Calculated properties

PBE0 gives KCO2F (space group Pnma) a magnetic moment of 0.0 Bohr magnetons per atom.
DFT (PBE) predicts that CrIrO₄ (space group P4̄2₁m, No. 113) has a magnetic moment of 0.0 Bohr magnetons per atom.
HSEsol gives RbInSe2 (space group I4/mcm) a magnetic moment of 0.0 Bohr magnetons per atom.
r2SCAN+U predicts that AlCr(BO₃)₂ (space group R3̄, No. 148) (remark: the magnetic order is undecided) has a magnetic moment of 0.3 Bohr magnetons per atom.
r2SCAN+rVV10 gives ferrous sulfide (space group R3m, No. 160) a magnetic moment of 0.0 Bohr magnetons per atom.
r2SCAN meta-GGA predicts that Mn₂Ni₂IrGa₅ (space group P4/mmm, No. 123) has a magnetic moment of 0.0 Bohr magnetons per atom.
r2SCAN meta-GGA gives AuMo₃SeI₅ (space group P1̄, No. 2) a magnetic moment of 0.0 Bohr magnetons per atom.
r2SCAN+rVV10 gives In₆RhCl₃ (space group R3̄c, No. 167) a magnetic moment of 0.0 Bohr magnetons per atom.
r2SCAN meta-GGA gives LiCuAu₂ (space group P4/mmm, No. 123) a magnetic moment of 0.0 Bohr magnetons per atom.
r2SCAN meta-GGA gives MoMnOsGa (space group I4̄m2, No. 119) a magnetic moment of 0.0 Bohr magnetons per atom.
r2SCAN meta-GGA gives KAg₄AsO₄ (space group F4̄3m, No. 216) a magnetic moment of 0.0 Bohr magnetons per atom.
r2SCAN meta-GGA predicts that AgHg₄O₄F (space group C2/c, No. 15) has a magnetic moment of 0.0 Bohr magnetons per atom.